DFT results

Formula  Symmetry  Case  Method  Result  experiment
zinc-blende gallium mononitride  -  -  GW (G0W0 from PBE)  computed E_g 2.75 eV  band gap 3.27 eV (zinc-blende, approximate value)
PbFCl-type lanthanum oxide chloride  -  +1.5% biaxial strain in the (100) plane  LAK  conduction-band effective mass 0.81 mₑ  -
tetragonal HfZr2TiO8  #115  -  GGA-PBEsol  conduction-band effective mass 1.24 mₑ  -
CsCl-type MgEr  -  -  r²SCAN  density of states N(E) averaged over approximately E_F ± 0.2 eV 2.414 states/eV per atom; avg. Fermi velocity v_F 1.499 10⁵ m/s; degree of spin polarisation around E_F -56.23 %; largest atomic spin magnetic moment 2.782 Bohr magnetons  -